Computed values

Calculations on an H atom (of a hydroxyl; nearest O at 0.969 and 2.32 Å; its O has Ga at 2.04 Å (which has 5 O), Zn at 2.12 Å (4 O), Zn at 2.16 Å (4 O)) at interstitial H (charge -1; as a hydroxyl; nearest metals Ga at 2.3 Å, Zn at 2.4 Å, Zn at 2.5 Å, Zn at 2.5 Å and In at 3.1 Å) in amorphous In-Ga-Zn oxide (In:Ga:Zn = 1:1:2) with LAK on r2SCAN geometries (remark: such values missed their lab check, which had only other elements; a learned potential made the glass; it may ionize in a larger cell; metals trap two of the electrons, and in HSE06 such forms are almost never as stable as charge +1) yield a ²H C_Q of 0.296 MHz and an EFG tensor asymmetry of 0.02.